Within r2SCAN with HSE06 band edges, substitutional aluminum on the magnesium site in schafarzikite-type MgSb2O4 is found to have a (+/0) charge transition level above the VBM of 3.27 eV and a (+/0) charge transition level below the CBM of 0.15 eV.

The (11-20) face of vanadium monosulfide (VS) (P63/mmc) (top layer S, then V, from the bulk band edges) was studied in r2SCAN meta-GGA, where its ionization potential equals 4.92 eV.

Within PBE0, the arsenic-vacancy pair (As_{Ge}–Vac_{Ge}) in rutile germania (P42/mnm) (remark: As_Ge–v_Ge(+1) can rearrange into a lower defect; the host may rearrange around As_Ge–v_Ge(+1); As_Ge–v_Ge can rearrange into a lower defect; v_Ge(0) can rearrange into a lower defect; the host may rearrange around v_Ge(0); v_Ge can rearrange into a lower defect) is found to have a binding energy of the complex (As_{Ge}^+ + Vac_{Ge}^0 -> (As_{Ge}–Vac_{Ge})^+, positive means attraction) of 0.41 eV.

Within r2SCAN meta-GGA, the (100) face of orthorhombic dicalcium silicide (Pnma) (top layer Ca, then Ca) is found to have an outward displacement of the outermost Ca atoms relative to the slab centre of -0.52 Å.

Within r2SCAN+rVV10, the (001) surface of Cu2InGaTe4 (I-4) (ending in half a plane of CuIn over 2 Te, from the bulk band edges) is found to have an electron affinity of 3.92 eV.

Within r2SCAN+rVV10, the (210) face of ordered AlSb0.75As0.25 (P-43m) (top layer a half-occupied layer of Al, then 2 Sb and, on the other side, top layer a half-occupied layer of Al, then Al and SbAs) is found to have a mean surface excess energy per unit area of 1.05 J m-2 and a mean surface stress (fxx + fyy)/2 (tension positive) of 1.6 N/m.

Within r2SCAN meta-GGA, the (112) face of YRhPtSi2 (P4/nmm) (top layer PtSi, then Y2Rh2Si2) is found to have an outward displacement of the outermost Pt atoms relative to the slab centre of -0.22 Å and an outward displacement of the outermost Si atoms relative to the slab centre of -0.14 Å.

Within r2SCAN with HSE06 band edges, an interstitial nickel atom in alpha-aluminum oxide (R-3c) (at the chemical potential limit most favorable to the defect) is found to have a defect formation energy with EF halfway between the VBM and CBM of 5.38 eV.